Simulation summary

At the HSE level, Eu2AlSiO6 [P4/mmm] shows a calculated E_g of 0.0 eV.